DFT results

With DFT-r2SCAN, we obtain for the (010) surface of CSi2N4 in P21/m (6.9 Å film) (remark: doubtful: the cell isn't fully relaxed) an ionization potential of 5.4 eV.